Simulation summary

crystal, symmetry, case, method, result, observed
monoclinic TiCo2Se3, #11, -, rVV10, total magnetic moment per atom 0.35 μ_B/atom, -
ZnAl2Se4, P-42m, -, GW (G0W0 from r²SCAN), calculated largest eigenvalue gap in the neighborhood of the Fermi level 3.503 eV; calculated energy gap between occupied and unoccupied states 3.503 eV, "ZnAl2Se4 (I-4): band gap 3.5 eV (single crystal, 298 K)"
CoNi5S8, I-4m2, "neutral S vacancy (next to 4 Ni), 28-atom cell", r2SCAN, mean radial shift ⟨Δr⟩ of the defect's first neighbours (negative if inward) 0.161 Å; maximum host-atom displacement Δr_max 0.387 Å, -
monoclinic La2Zn5Sn, #11, "Y on the La site (15-fold site), sublattice concentration 1/8", r2SCAN, average DOS within approximately ±0.4 eV of the Fermi level 0.422 states/eV per atom, -